Simulation summary

Task: estimate the DFT (PBEsol) result for N2TaTi (P4/mmm) ((001)-plane biaxial strain: +1%).
Answer: volume per atom 10.1 Å^3/atom